Computed values

cubic In1 Ta3 (Pm-3n), at 6 GPa by WC -> density of electronic states g(E) within roughly 0.2 eV on either side of the Fermi level 1.456 states/eV per atom
cubic N1 Ni3 Sn1 (Pm-3m) by r²SCAN -> density of electronic states g(E) within roughly 0.2 eV on either side of the Fermi level 0.637 states/eV per atom
tetragonal ordered MnIn₀.₅Ga₀.₅ (P4/mmm) by HSE06 -> density of electronic states g(E) within roughly 0.2 eV on either side of the Fermi level 0.308 states/eV per atom, near-E_F spin polarization -5.60 %, largest atomic spin magnetic moment 4.362 Bohr magnetons
trigonal Cu1 Ni1 Ru1 (P3m1) by optB88-vdW -> density of electronic states g(E) within roughly 0.2 eV on either side of the Fermi level 1.173 states/eV per atom, ⟨v_F⟩ 3.074 10⁵ m/s
rhombohedral Ga1 S1 Sb3 Te5 (R3m) by r2SCAN+rVV10 -> density of electronic states g(E) within roughly 0.2 eV on either side of the Fermi level 0.114 states/eV per atom
tetragonal Mo2 V1 (I4/mmm) by optB88-vdW -> density of electronic states g(E) within roughly 0.2 eV on either side of the Fermi level 0.571 states/eV per atom, ⟨v_F⟩ 6.511 10⁵ m/s
rhombohedral Ge1 Pb1 Si3 (R3m) by MS2 -> density of electronic states g(E) within roughly 0.2 eV on either side of the Fermi level 0.118 states/eV per atom
tetragonal Hf1 Ru3 Zr2 (P4/mmm), uniaxial strain ∥ [001]: -4.5% by HSE06 -> density of electronic states g(E) within roughly 0.2 eV on either side of the Fermi level 0.204 states/eV per atom, strain-induced change in total energy 42.85 meV atom⁻¹, uniaxial tensile stress (negative in compression) -18.12 GPa